Simulation summary

InRuO₄ (P2₁/c); r²SCAN; magnetic moment: 0.00 μB per atom
IrGe (Pnma); r²SCAN; magnetic moment: 0.00 μB per atom
CaSeO₃ (P2₁/c); r²SCAN; magnetic moment: 0.00 μB per atom
NaGaS₂ (I4̄2d); HSE06; magnetic moment: 0.00 μB per atom
Ti5Si3N (P63/mcm); r²SCAN; magnetic moment: 0.00 μB per atom
K2CeCu2S4 (C2/m); r²SCAN; magnetic moment: 0.00 μB per atom
Zr₂PdSb₃ (P4̄m2); r²SCAN; magnetic moment: 0.00 μB per atom
LaBO3 (Pnma); HSE06+D3; magnetic moment: 0.00 μB per atom
Li₅MoO₅ (C2/m); r²SCAN; magnetic moment: 0.00 μB per atom
LuIrSn (P-62m); r²SCAN; magnetic moment: 0.00 μB per atom
SrV3O8 (C2/m); r²SCAN+U (remark: the magnetic order is undecided); magnetic moment: 0.08 μB per atom
NdCdAsO (P4/nmm); r²SCAN (remark: 4f moments left out); magnetic moment: 0.00 μB per atom
CdAl₄Sb₄S (R3m); r²SCAN+rVV10; magnetic moment: 0.00 μB per atom
NiPd6Ga2 (Fmmm); r²SCAN; magnetic moment: 0.00 μB per atom
Hf2Ge (P63/mmc); r²SCAN+rVV10; magnetic moment: 0.00 μB per atom
NiRhTeO₆ (P4₂nm); r²SCAN; magnetic moment: 0.33 μB per atom
B20 RuGe (P2₁3); PBEsol; magnetic moment: 0.00 μB per atom
CaTbRuH6 (F-43m); HSE06 (remark: 4f moments left out); magnetic moment: 0.00 μB per atom
Tb5Zn2Sb (I4/mcm); r²SCAN (remark: 4f moments left out; the magnetic order is undecided); magnetic moment: 0.04 μB per atom
Bi8S3 (R-3m); r²SCAN; magnetic moment: 0.00 μB per atom
α-V4As3 (Cmcm); r²SCAN; magnetic moment: 0.00 μB per atom
CuNiF6 (R-3); r²SCAN (remark: the magnetic order is undecided); magnetic moment: 0.12 μB per atom
AgZn₂BO₄ (I4̄2m); HSE06; magnetic moment: 0.00 μB per atom
ZrTi₂N (P6₃/mmc); r²SCAN; magnetic moment: 0.00 μB per atom